Computed values

PBE0-D3(BJ) predicts that gaseous ReI (remark: a ground state's spin is unsure) has a Re-I bond length (central atom to ligand) of 2.688 angstrom, an intrinsic atomic orbital partial charge on the central rhenium of 0.60 e and a net atomic charge of the central rhenium atom by Bader partitioning of 0.48 e.